Calculated properties

According to PBE0, half-Heusler lithium zinc phosphide (-1.5% [001] uniaxial strain) has a theoretical band gap of 2.47 eV. In the lab, unstrained LiZnP (half-Heusler, F-43m) shows a band gap of 2.04 eV.